Computed values

Within PBEsol, VGe (space group P213, cubic) (constrained to the TaGe lattice) is found to have an electron-phonon coupling constant λ of 0.432 and an electrons' mean free path at 300 K of 3.174 nm.

HfCr5Ga2 (space group P-4m2, tetragonal) was studied in r2SCAN (remark: without LO-TO splitting), where its highest zone-center phonon equals 352 cm-1.

Within PET-OMat-S (machine-learned potential), Zr3VP4 (space group P3m1, trigonal) (remark: without LO-TO splitting) is found to have a highest zone-center phonon of 377 cm-1.

Within PBEsol, TaVSiC3 (space group P3m1, trigonal) is found to have a lowest optical phonon at the zone centre (negative if imaginary) of 88.18 cm⁻¹.

YFe2GeSi (space group I4mm) was studied in PBEsol+DMFT, where its largest lasting moment of a d shell in the paramagnet equals 0.439 μB, its largest instantaneous moment of a d shell equals 1.754 μB and its mass enhancement of the quasiparticles equals 1.505.

Si7C (space group Pmm2) (-2.4% uniaxial strain along [010]) was studied in r2SCAN, where its volume equals 17.0 Å³/atom.

Within SOGGA11, CaRuAl2 (space group P4/mmm, tetragonal) (remark: without LO-TO splitting) is found to have a highest zone-center phonon of 371 cm-1.

ordered Cd0.4Zn0.6S0.4Se0.6 (space group Imm2, orthorhombic) (-1.5% uniaxial strain parallel to [010]) was studied in r2SCAN+rVV10, where its calculated band gap equals 1.47 eV.